Simulation summary

At the PBEsol+DMFT level, the neutral Ni vacancy (VNi) (next to 6 Ag and 6 Ni) in Ni7Ag2 (space group P-31m, trigonal) (27-atom supercell) shows a largest lasting moment of a d shell in the paramagnet of 0.415 μB and a largest instantaneous moment of a d shell of 1.035 μB. According to PBEsol+DMFT, Na5Co2S4Br (space group I4mm) has a largest lasting moment of a d shell in the paramagnet of 2.754 μB and a largest instantaneous moment of a d shell of 2.804 μB. According to PBEsol+DMFT, Ir on the Mn site (IrMn) (next to 3 Al and 9 Mn) in rhombohedral Mn5Al8 (1 of 10 replaced) has a largest lasting moment of a d shell in the paramagnet of 2.376 μB and a largest instantaneous moment of a d shell of 2.912 μB. At the PBEsol+DMFT level, the neutral Mn vacancy (VMn) (site 1 of 2) in Mn3Pd12Sb (space group P4/mmm, tetragonal) (32-atom supercell) shows a largest lasting moment of a d shell in the paramagnet of 4.153 μB and a largest instantaneous moment of a d shell of 4.225 μB. According to PBEsol+DMFT, L12-ordered CoPt3 (111) (8.8-Å-thick slab) has a largest lasting moment of a d shell in the paramagnet of 1.862 μB and a largest instantaneous moment of a d shell of 2.012 μB. According to PBEsol+DMFT, a neutral Ni interstitial in NiSn2 (space group Fm-3m) (24-atom cell) has a largest lasting moment of a d shell in the paramagnet of 0.053 μB and a largest instantaneous moment of a d shell of 0.948 μB. At the PBEsol+DMFT level, Ni on the Ag site (NiAg) in α′-Ag3In (space group Pm-3m, cubic) (16.7% Ni doping) shows a largest lasting moment of a d shell in the paramagnet of 0.169 μB and a largest instantaneous moment of a d shell of 0.978 μB. At the PBEsol+DMFT level, LaMnFeSi2 (100) (space group I-4m2, tetragonal) (4.0-Å-thick slab) shows a largest lasting moment of a d shell in the paramagnet of 3.598 μB and a largest instantaneous moment of a d shell of 3.726 μB. At the PBEsol+DMFT level, a film, in (001) orientation, of Pt2NiCu3 (≈11-Å-thick layer with the outermost Cu substituted by Ru, indices in the ordered crystal's lattice basis) shows a largest lasting moment of a d shell in the paramagnet of 0.837 μB, a largest instantaneous moment of a d shell of 1.773 μB and a mass enhancement of the quasiparticles of 1.577. According to PBEsol+DMFT, a neutral O interstitial in Rh2MoO6 (space group P42/mnm) (36-atom cell) has a largest lasting moment of a d shell in the paramagnet of 0.054 μB and a largest instantaneous moment of a d shell of 1.527 μB. According to PBEsol+DMFT, Ca on the Mg site (CaMg) (next to 3 Ag, 4 Au, 6 Mg and 1 Rh) in Mg4RhAu2Ag (space group R-3m, rhombohedral) (1 of 16 replaced) has a largest lasting moment of a d shell in the paramagnet of 0.043 μB and a largest instantaneous moment of a d shell of 0.931 μB. According to PBEsol+DMFT, Cs2VF4 (001) (space group I4/mmm, tetragonal) (7.3-Å-thick slab) (remark: not the ground state) has a largest lasting moment of a d shell in the paramagnet of 2.967 μB and a largest instantaneous moment of a d shell of 3.002 μB. At the PBEsol+DMFT level, Cd on the Zn site (CdZn) in ZnMn2Te4 (space group I41/amd, tetragonal) (1 of 4 replaced) shows a largest lasting moment of a d shell in the paramagnet of 3.903 μB and a largest instantaneous moment of a d shell of 4.013 μB. At the PBEsol+DMFT level, Co on the Mn site (CoMn) in CrB-type MnB (1 of 12 replaced) shows a largest lasting moment of a d shell in the paramagnet of 1.576 μB and a largest instantaneous moment of a d shell of 2.364 μB. At the PBEsol+DMFT level, the neutral Cu interstitial (Cu_{i}) in Mn2CrGeS6 (space group R3, rhombohedral) (30-atom supercell) shows a largest lasting moment of a d shell in the paramagnet of 4.210 μB and a largest instantaneous moment of a d shell of 4.291 μB. At the PBEsol+DMFT level, V2Zn3HgGa2 (space group Fmmm, orthorhombic) shows a largest lasting moment of a d shell in the paramagnet of 0.704 μB, a largest instantaneous moment of a d shell of 2.119 μB and a mass enhancement of the quasiparticles of 1.605. At the PBEsol+DMFT level, Ta on a lattice site (TaFe) in bcc Fe (1 of 32 replaced) shows a largest lasting moment of a d shell in the paramagnet of 2.029 μB and a largest instantaneous moment of a d shell of 2.479 μB. According to PBEsol+DMFT, V substituting for Li in LiLa2FeO6 (space group R-3) (1 in 4) (remark: not the ground state) has a largest lasting moment of a d shell in the paramagnet of 3.723 μB and a largest instantaneous moment of a d shell of 3.857 μB. According to PBEsol+DMFT, MnFe9Co2 (space group P4/mmm, tetragonal) has a largest lasting moment of a d shell in the paramagnet of 3.018 μB and a largest instantaneous moment of a d shell of 3.345 μB. At the PBEsol+DMFT level, Fe11Si5 (space group Pm-3m, cubic) shows a largest lasting moment of a d shell in the paramagnet of 2.346 μB and a largest instantaneous moment of a d shell of 2.608 μB. At the PBEsol+DMFT level, RuNbO4 (100) (space group P-421m, tetragonal) (9.6-Å-thick slab) shows a largest lasting moment of a d shell in the paramagnet of 0.588 μB and a largest instantaneous moment of a d shell of 1.477 μB. At the PBEsol+DMFT level, sulvanite-type Cu3VTe4 (space group P-43m, cubic) shows a largest lasting moment of a d shell in the paramagnet of 0.092 μB and a largest instantaneous moment of a d shell of 1.885 μB. At the PBEsol+DMFT level, the neutral S vacancy (Vac_{S}) (site 2 of 3) in Mo2V2S3Te5 (space group P3m1, trigonal) (36-atom supercell) shows a largest lasting moment of a d shell in the paramagnet of 1.213 μB and a largest instantaneous moment of a d shell of 2.141 μB. According to PBEsol+DMFT, B2 VRu has a largest lasting moment of a d shell in the paramagnet of 0.451 μB and a largest instantaneous moment of a d shell of 1.889 μB. At the PBEsol+DMFT level, CuCN2 (100) (space group Cmcm, orthorhombic) (7.4-Å-thick slab) shows a largest lasting moment of a d shell in the paramagnet of 0.016 μB, a largest instantaneous moment of a d shell of 0.462 μB and a mass enhancement of the quasiparticles of 1.004. According to PBEsol+DMFT, the neutral Ni vacancy (VNi) in Rh3Ni (space group I4/mmm, tetragonal) (32-atom supercell) has a largest lasting moment of a d shell in the paramagnet of 0.340 μB and a largest instantaneous moment of a d shell of 1.315 μB. At the PBEsol+DMFT level, 2H-CuAlO2 shows a largest lasting moment of a d shell in the paramagnet of 0.004 μB and a largest instantaneous moment of a d shell of 0.365 μB. According to PBEsol+DMFT, Br on the C site (Br_{C}) in V2GaC (space group P63/mmc, hexagonal) (1 of 8 replaced) has a largest lasting moment of a d shell in the paramagnet of 0.326 μB and a largest instantaneous moment of a d shell of 1.854 μB. According to PBEsol+DMFT, Ni on the Mg site (NiMg) in alpha-Mg2C3 (25% Ni doping) has a largest lasting moment of a d shell in the paramagnet of 0.347 μB and a largest instantaneous moment of a d shell of 1.052 μB. According to PBEsol+DMFT, TiSi2 (space group P21/m) has a largest lasting moment of a d shell in the paramagnet of 0.065 μB, a largest instantaneous moment of a d shell of 1.633 μB and a mass enhancement of the quasiparticles of 1.099. At the PBEsol+DMFT level, Zn on the Cu site (ZnCu) in CuAsO4 (space group I-4, tetragonal) (1 of 4 replaced) shows a largest lasting moment of a d shell in the paramagnet of 0.028 μB and a largest instantaneous moment of a d shell of 0.825 μB. At the PBEsol+DMFT level, Ti4NbGa3 (space group I4/mcm, tetragonal) shows a largest lasting moment of a d shell in the paramagnet of 0.309 μB, a largest instantaneous moment of a d shell of 1.737 μB and a mass enhancement of the quasiparticles of 1.292.